| crystal | space group | theory | energy relative to the composition-weighted average of As2Te3 and P2Te3 in their C2/m forms [meV atom⁻¹] |
|---|---|---|---|
| AsPTe3 | Cm, no. 8 | HSE06+D3(BJ) | 6.642 |